Simulation summary

rev-vdW-DF2//r2SCAN+rVV10 predicts that the reaction nPrCOOH → C4H7O2* + H* (by C-H scission; nPrCOOH = butanoic acid) on bare W(110) (1.13 nm² cell) (remark: not checked against measurements) has an adsorbed-product state energy with respect to the isolated reactants (with annealing of the surface) of -2.02 eV.

optB88-vdW//rev-vdW-DF2 gives the surface reaction BCl(ads) → B(ads) + Cl(ads) on Cu(111) (remark: not checked against measurements) a reaction energy for separately adsorbed reactants and products of 1.08 eV.

optB88-vdW//r2SCAN+rVV10 gives the reaction C4H10O3P* + H2O → BuPO3H2 + OH* at a full inhibitor layer of butylphosphonic acid (bound by BuPO3H2 → PC4H10O3* + ½ H2; 5.7 per nm²) on pristine Ru(0001) (1.57 nm² of surface per supercell) (remark: r2SCAN+rVV10 missed its lab check on layers' densities and losses; other bonds change too) a reaction energy with the products still adsorbed, referenced to the separated reactants of 0.86 eV, a reaction energy to the fully separated products, referenced to the separated reactants of 1.43 eV and an E_des of the gaseous product of 0.57 eV.

optB88-vdW//rev-vdW-DF2 gives the reaction hfac* → CHC(CF3)O* + CF3CO* on Ir(111) (hfac: hexafluoroacetylacetonate) (remark: not checked against measurements) a reaction energy for separately adsorbed reactants and products of -0.39 eV.